DFT results

| Crystal | Symmetry | System | Functional | Result |
|---|---|---|---|---|
| Ba₃Fe₂Ge₄O₁₄ | #5 | - | r2SCAN+U and HSE06 | stiffness coefficient c11 145 GPa; stiffness coefficient c12 66.6 GPa; stiffness coefficient c13 67.8 GPa; stiffness coefficient c22 110 GPa; stiffness coefficient c23 76.9 GPa; stiffness coefficient c33 160 GPa |
| Nb2S9 | P-1 | at 300 K | r2SCAN+rVV10 | cubic force at classical thermal amplitudes (% of harmonic) 16; percentage contribution of four-phonon processes to the scattering of heat-carrying phonons 16; tunnelling contribution as a percentage of thermal conductivity 6 |
| Na₃Li₃In₂F₁₂ garnet | - | - | r2SCAN meta-GGA | upper limit of the phonon spectrum 601 cm^-1; average phonon wavenumber 274 cm^-1; Debye temperature ΘD based on the mean phonon frequency ⟨ω⟩ 525 K; width of the largest phonon bandgap 57 cm^-1; vibrational energy at 0 K 50.9 meV atom⁻¹; specific heat at constant volume at 298 K 0.769 J/(g K) |
| K₄Be₃O₅ | #15 | - | r2SCAN meta-GGA | square root of the per-axis mean-square displacement (MSD) of K at 298 K 0.133 Å; square root of the per-axis mean-square displacement (MSD) of Be at 298 K 0.101 Å; square root of the per-axis mean-square displacement (MSD) of O at 298 K 0.126 Å |